step-and-terrace 4H-SiC(0001) surface, H-covered, with a step height of one bilayer, reaction SiH3(g) + H* → SiH4(g) (abstraction by a radical) at a surface C atom at a step's edge, slab model with a 2.62 nm² lateral cell by transition-state theory on ωB97M-V//r2SCAN+rVV10 with a CCSD(T) cluster correction (remark: r2SCAN+rVV10 missed its lab check on barriers; a barrierless path may exist) -> log10 of the rate of crossing the barrier in s⁻¹ (from the gas at 1 Torr, per free site, 1100 °C) 2.0, log10 of the rate of crossing the barrier in s⁻¹ (from the gas at 1 Torr, per free site, 1350 °C) 2.4, log10 of the rate of crossing the barrier in s⁻¹ (from the gas at 1 Torr, per free site, 1600 °C) 2.8